DFT results

We ran PET-OMat-S+D3(BJ) (machine-learned potential) on PbSnI$_{4}$ in P2/m, monoclinic and found that its polycrystalline shear modulus in the Voigt-Reuss-Hill approximation is 6.31 GPa and its Hill-averaged Young's modulus is 16.29 GPa.